- reaction intermediate of RhCl3 + AlI3 → RhCl2I + AlClI2 (ligand exchange, gas phase), singlet, both breaking and forming bonds present: ωB97X-D3(BJ) r_Rh–Al (extra reactant–reactant bond) 2.74 Å, bond order (Mayer) of the additional Rh···Al bonding interaction between the reactants 0.14, r_Rh–I (extra reactant–reactant bond) 2.71 Å, bond order (Mayer) of the additional Rh···I bonding interaction between the reactants 0.64, overall charge on the first reactant's atoms by Hirshfeld (stockholder) partitioning -0.29 e